Calculated properties

* Al3InGa6P10 in P1: LDA (remark: doubtful: it includes the strain energy of another functional's geometry) energy of mixing from In2Ga3P5 and Al2Ga3P5 in the Imm2 structure -0.312 meV/atom
* AlInGa3P5 in Cm: LDA (remark: doubtful: it includes the strain energy of another functional's geometry) energy of mixing from In2Ga3P5 and Al2Ga3P5 in the Imm2 structure 1.207 meV/atom